formula & system & functional & shortest bond length As-Ga [Å] & longest bond length As-Ga [Å] & bond length As-Mo (to the adsorbate) [Å] \\
\hline
clean (110)-oriented GaAs surface & surface As atom (bonded to 3 Ga, and to Mo of the adsorbate; 0.2 Å below the adsorbate-free surface's top heavy atom) beside intact adsorbed MoF6, coverage 0.74 per nm² & r2SCAN+rVV10 & 2.45 & 2.47 & 2.86 \\